When WAl3 in C2/m is calculated with r2SCAN+D3(BJ)-ATM+SOC, the N(E) within ~0.4 eV of E_F is 0.162 states/eV per atom.
When Ba5Bi3 in P63/mcm is calculated with r2SCAN+rVV10+SOC, the N(E) within ~0.4 eV of E_F is 0.402 states/eV per atom.
We ran r2SCAN+rVV10 on an Al_{W} center (10-fold site) in orthorhombic NbWS3Te in Pmm2 (1 in every 4 substituted) and found that its N(E) within ~0.4 eV of E_F is 0.377 states/eV per atom.
When a neutral V_{Ga} center in tetragonal Sc3RhGa2 in P4/mmm (24-atom host supercell) is calculated with r2SCAN+SOC, the N(E) within ~0.4 eV of E_F is 0.496 states/eV per atom.
When a Mo_{Ti} center (14-fold site) in orthorhombic Ti3SiC in Cmcm (1 in every 18 substituted) is calculated with DFT-HSE06, the N(E) within ~0.4 eV of E_F is 0.408 states/eV per atom.
When Sc substituting for Ti (site 1 of 2) in NbTi2Si3C6 in P3m1 (1 in 6) is calculated with r2SCAN+rVV10, the N(E) within ~0.4 eV of E_F is 0.179 states/eV per atom.
When a neutral V_{Zr} center in trigonal ZrTi2N3 in P-3m1 (48-atom host supercell) is calculated with GAM, the N(E) within ~0.4 eV of E_F is 0.394 states/eV per atom.
We ran DFT-r2SCAN on orthorhombic VMoN2 in Pmm2 and found that its N(E) within ~0.4 eV of E_F is 0.458 states/eV per atom and its ΔE_mix vs. P-6m2 MoN and P-6m2 VN is -21.36 meV atom⁻¹.
We ran DFT-PBEsol on a neutral Y_{V} center in rhombohedral Y2VIr3 in R-3m (24-atom host supercell) and found that its N(E) within ~0.4 eV of E_F is 0.561 states/eV per atom.
We ran BLYP on V substituting for Ta (site 1 of 2) in Hf3Ta2NbC6 in P3m1 (1 in 6) and found that its N(E) within ~0.4 eV of E_F is 0.274 states/eV per atom.
When tetragonal Hf4Ag3PdCu4 in I4mm is calculated with DFT-PBEsol, the N(E) within ~0.4 eV of E_F is 0.451 states/eV per atom, the Hill-averaged shear modulus G_H is 40.95 GPa, the Young's modulus (Voigt–Reuss–Hill average) is 112.6 GPa, the highest phonon frequency at q = 0 for the cell used in the calculation is 188.8 cm⁻¹, the ΔE_mix vs. P4/mmm HfPdCu and P4/mmm HfAgCu is -7.670 meV atom⁻¹ and the polycrystalline Poisson's ratio ν (Hill average) is 0.375.
We ran DFT-r2SCAN on a Fe_{Ni} center (4-fold site) in orthorhombic Ni2VS4 in Imma (1 in every 8 substituted) (remark: doubtful) and found that its N(E) within ~0.4 eV of E_F is 0.493 states/eV per atom, its spin polarization near E_F is 19.07 %, its total spin moment m_s of the cell is 7.602 μ_B and its highest spin magnetic moment among all atomic sites is 2.051 μ_B.
We ran AM05 on Zr5Ga2Sb in Fmmm and found that its N(E) within ~0.4 eV of E_F is 1.140 states/eV per atom.
When hexagonal Au2InBi in P-6m2 is calculated with r2SCAN+SOC, the N(E) within ~0.4 eV of E_F is 0.368 states/eV per atom.
When monoclinic Y2Au2ZnHg2 in Cm is calculated with DFT-PBEsol, the N(E) within ~0.4 eV of E_F is 0.524 states/eV per atom and the ΔE_mix vs. C2/m Y2Au2Zn3 and C2/m Y2Au2Hg3 is -4.913 meV atom⁻¹.
When a neutral V_{Pd} center (site 3 of 5) in tetragonal CoPd12In3 in P4/mmm (32-atom host supercell) is calculated with DFT-r2SCAN, the N(E) within ~0.4 eV of E_F is 0.726 states/eV per atom, the spin polarization near E_F is -12.38 %, the total spin moment m_s of the cell is 6.308 μ_B and the highest spin magnetic moment among all atomic sites is 2.247 μ_B.
We ran DFT-PBEsol on a neutral As vacancy (next to 4 Ga) in Ga3BNAs3 in P1 (32-atom cell) and found that its N(E) within ~0.4 eV of E_F is 0.161 states/eV per atom.
When Si substituting for C in Nb2CSSe in P3m1 (1 in 7) is calculated with r2SCAN+SOC, the N(E) within ~0.4 eV of E_F is 0.285 states/eV per atom.
When a neutral Al_{Ni} center (13-fold site) in tetragonal RuPtNi2Al2 in P4mm (24-atom host supercell) is calculated with HISS, the N(E) within ~0.4 eV of E_F is 0.518 states/eV per atom.
We ran DFT-r2SCAN on a Pd_{Ni} center (next to 1 Pt and 7 Si) in trigonal PtNi3Si5 in P3m1 (1 in every 12 substituted) and found that its N(E) within ~0.4 eV of E_F is 0.283 states/eV per atom.
We ran DFT-r2SCAN on hexagonal YPd2Sn in P63/mmc and found that its N(E) within ~0.4 eV of E_F is 0.462 states/eV per atom.
When tetragonal Ba2Au4ZnGe3 in P-4m2 is calculated with DFT-PBEsol, the N(E) within ~0.4 eV of E_F is 0.446 states/eV per atom.
We ran TM on tetragonal CrCo2Zn2 in I4/mmm and found that its N(E) within ~0.4 eV of E_F is 0.735 states/eV per atom.
We ran vdW-DF2 on monoclinic Pt3AgCu8 in C2/m and found that its N(E) within ~0.4 eV of E_F is 0.384 states/eV per atom.